CuCo3Al2 (No. 123) was studied in r2SCAN, where its net moment equals 0.3 μB/atom.

Within AM05, a (10-11) slab of Fe2Sb3 (No. 167) (film 7.8 angstroms in thickness) is found to have a net moment of 0.6 μB/atom.

Within PBEsol, a (100) slab of Tb2Ni2Sn (No. 127) (film 3.6 angstroms in thickness) is found to have a net moment of 2.3 μB/atom.

Within PBEsol, the (001) surface of ErVO4 (I41/a) (8.3 Å film) is found to have a net moment of 0.5 μB/atom.

CrRh2Pt3 (No. 8) was studied in LDA, where its net moment equals 0.0 μB/atom.

Within r2SCAN, a (111) film of Ti6Al2C (thickness t ≈ 14 Å (ordered-cell indices), In substitution at the outermost Al sites) is found to have a net moment of 0.5 μB/atom.

A sheet of MoVSeTe3 (No. 12) (1L) was studied in LDA, where its net moment equals 0.1 μB/atom.

A (100) slab of YFeSi (No. 129) (film 12.0 angstroms in thickness) was studied in AM05, where its net moment equals 0.2 μB/atom.

Pd3MnS4 (P42/m) was studied in r2SCAN, where its net moment equals 0.6 μB/atom.

Fe6BGe2 (No. 189) was studied in PBEsol, where its net moment equals 1.4 μB/atom.

Pd5Ni (No. 123) was studied in PBEsol+SOC, where its net moment equals 0.4 μB/atom.

Within DD-RSH-CAM, RbKNaCuF6 (F-43m) is found to have a net moment of 0.2 μB/atom.

Within SOGGA, Fe9Se4S4 (No. 139) (remark: doubtful) is found to have a net moment of 0.5 μB/atom.

A (110) film of ZrTiCu (thickness ~9 Å, Au replacing the outermost Cu atoms) was studied in HISS, where its net moment equals 0.4 μB/atom.

Within r2SCAN+SOC, Cs2IrCl4Br2 (I4/mmm) (remark: doubtful) is found to have a net moment of 0.0 μB/atom.

Within PBEsol, a (110) film of EuIn4 (with a thickness of about 9 Å) is found to have a net moment of 1.4 μB/atom.